Q: What does r²SCAN+rVV10 give for Si(100)-(2×1):H (one H on each dimer atom) with 3.4 H per nm² replaced by F (1.18 nm² cell) (remark: from a provisional projection)?
A: The mean ICOHP of the intact back bonds to Si before the modification (surface Si bonded to 1 F of the added atoms) is -5.35 eV and the mean ICOHP of the intact back bonds to Si after the modification (surface Si bonded to 1 F of the added atoms) is -5.48 eV.